Calculated properties

Si (silicon), substitutional beryllium impurity / DFT-r2SCAN (remark: this charge state isn't settled) / distance from the Be atom to its nearest neighbour, Si (charge 0) 2.18 Å / displacement of the Be atom from the lattice site (charge 0) 0.03 Å